Computed values

| compound | space group | theory | cell volume per atom [Å3/atom] |
|---|---|---|---|
| In2SbTe | P4/mmm | WC | 28.2 |